r2SCAN run on NaBiO3 (Pnma), element: O, face: (0 0 1) finished: E_f(V_O) at the surface = -0.79 eV
r²SCAN+U run on CoVO4 (Cmcm), element: O finished: E_f(V_O) at the surface = 0.37 eV
r2SCAN run on Cd2CoMnSi2O10 (P-1, #2), element: O finished: E_f(V_O) at the surface = 0.43 eV
r²SCAN+U run on Lu2Ni2O7 (Imma, #74) finished: E_f(V_O) at the surface = 1.26 eV
r²SCAN+U run on MnTiO4 (P2/c, #13), element: O finished: E_f(V_O) at the surface = 1.12 eV
r²SCAN+U run on La2Ni2O5 (C2/c, #15), element: O finished: E_f(V_O) at the surface = 3.74 eV
r²SCAN+U with 0 eV on Ti run on RhTi23O48 (Cm, #8), element: O, u: Ti 0 finished: E_f(V_O) at the surface = 3.63 eV
r²SCAN+U run on MnSnO4 (Cmmm), element: O finished: E_f(V_O) at the surface = 0.67 eV
r²SCAN+U run on GeV2O6 (P4_2/mnm, #136), element: O finished: E_f(V_O) at the surface = 2.28 eV
r²SCAN+U with 3 eV on V run on K2BaV2(PO4)4 (P-1, #2), element: O, u: V 3 finished: E_f(V_O) at the surface = 4.31 eV
r²SCAN+U run on Ni2O3 (nickelic oxide) (R-3, #148), element: O finished: E_f(V_O) at the surface = 1.27 eV
r²SCAN+U run on RbFeAs2O7 (P2_1/c, #14), element: O finished: E_f(V_O) at the surface = 1.34 eV